Computed values

When Al2Be3Co2Rh4 [I4/mmm, tetragonal] is calculated with PBEsol, the elastic shear modulus is 107 GPa and the elastic modulus (E) is 275 GPa.
We ran r²SCAN on CoFeLiMg2S5 [P1, triclinic] and found that its elastic shear modulus is 21 GPa and its elastic modulus (E) is 55 GPa.
When Pd6SbV [Fm-3m, cubic] is calculated with r²SCAN, the elastic shear modulus is 66 GPa and the elastic modulus (E) is 175 GPa.
When Ge2O6Tc [P1, triclinic] is calculated with r²SCAN, the elastic shear modulus is 122 GPa and the elastic modulus (E) is 312 GPa.
When MnAlSi [I4mm] is calculated with r²SCAN, the elastic shear modulus is 154 GPa and the elastic modulus (E) is 363 GPa.
We ran PBEsol on InN5Y4 [I4/m, tetragonal] and found that its elastic shear modulus is 108 GPa and its elastic modulus (E) is 266 GPa.
When AlO4P [I41, tetragonal] is calculated with r²SCAN, the elastic shear modulus is 15 GPa and the elastic modulus (E) is 38 GPa. In the lab, AlO4P (α-quartz type, P3121) shows a shear modulus of 33.02 GPa (298 K, Hill average from single-crystal constants, ultrasonic pulse).
We ran r²SCAN+rVV10 on As3Sr [C2/m, monoclinic] and found that its elastic shear modulus is 27 GPa and its elastic modulus (E) is 68 GPa.
When Au2PdV2 [Immm, orthorhombic] is calculated with r²SCAN, the elastic shear modulus is 57 GPa and the elastic modulus (E) is 151 GPa.
When BaCuO5Sm2 [P4/mbm, tetragonal] is calculated with r²SCAN, the elastic shear modulus is 71 GPa and the elastic modulus (E) is 181 GPa.
When Os6B5 [P63/mmc] (no spin) is calculated with r²SCAN, the elastic shear modulus is 229 GPa and the elastic modulus (E) is 572 GPa.
When P2S6Zr [C2/m, monoclinic] is calculated with r²SCAN+rVV10, the elastic shear modulus is 10 GPa and the elastic modulus (E) is 25 GPa.
We ran r²SCAN on V6NiSn [Pm-3] and found that its elastic shear modulus is 85 GPa and its elastic modulus (E) is 221 GPa.
We ran r²SCAN on Co2Be [I4/mmm] and found that its elastic shear modulus is 94 GPa and its elastic modulus (E) is 243 GPa.
We ran r²SCAN on IrMn3Si [P213, cubic] and found that its elastic shear modulus is 80 GPa and its elastic modulus (E) is 203 GPa.
When In3WO6 [R-3] is calculated with r²SCAN+U, the elastic shear modulus is 59 GPa and the elastic modulus (E) is 161 GPa.
We ran r²SCAN on NTh [P-6m2, hexagonal] and found that its elastic shear modulus is 50 GPa and its elastic modulus (E) is 136 GPa.
When AlLi2Pt5 [Immm, orthorhombic] is calculated with r²SCAN, the elastic shear modulus is 85 GPa and the elastic modulus (E) is 220 GPa.
We ran r²SCAN on CrIrRu2 [Cmcm, orthorhombic] and found that its elastic shear modulus is 161 GPa and its elastic modulus (E) is 402 GPa.
We ran r²SCAN on AgF2Na [R-3m, rhombohedral] and found that its elastic shear modulus is 12 GPa and its elastic modulus (E) is 34 GPa.
When Br4Zr [P2/c, monoclinic] is calculated with r²SCAN+rVV10, the elastic shear modulus is 8 GPa and the elastic modulus (E) is 19 GPa.
We ran r²SCAN on N2TiV [C2/c, monoclinic] and found that its elastic shear modulus is 193 GPa and its elastic modulus (E) is 469 GPa.
We ran r²SCAN+U on Ni2FeRuO6 [R3] and found that its elastic shear modulus is 89 GPa and its elastic modulus (E) is 232 GPa.
When CoMn3Ta2 [P63/mmc, hexagonal] is calculated with r²SCAN, the elastic shear modulus is 109 GPa and the elastic modulus (E) is 268 GPa.
We ran r²SCAN+U on FeMgO12Sb4 [Cmmm, orthorhombic] and found that its elastic shear modulus is 103 GPa and its elastic modulus (E) is 261 GPa.
We ran r²SCAN+U on Ac2FeAlO6 [P4/mbm] and found that its elastic shear modulus is 107 GPa and its elastic modulus (E) is 271 GPa.
When CaOPbSr2 [P4/mmm, tetragonal] is calculated with r²SCAN, the elastic shear modulus is 41 GPa and the elastic modulus (E) is 97 GPa.
We ran r²SCAN on Ga4O9Sb2 [Pbam, orthorhombic] and found that its elastic shear modulus is 59 GPa and its elastic modulus (E) is 150 GPa.
We ran r²SCAN on CaCuGeLiSe4 [I-4, tetragonal] and found that its elastic shear modulus is 10 GPa and its elastic modulus (E) is 26 GPa.
We ran r²SCAN+D4 on C20H2O10N20Se18 [P-1, triclinic] and found that its elastic shear modulus is 5 GPa and its elastic modulus (E) is 12 GPa.
We ran r²SCAN+rVV10 on ordered CaTe0.2S0.8 [R-3m, rhombohedral] and found that its elastic shear modulus is 40 GPa and its elastic modulus (E) is 98 GPa.
We ran r²SCAN on AgCr4InS8 thiospinel and found that its elastic shear modulus is 35 GPa and its elastic modulus (E) is 92 GPa.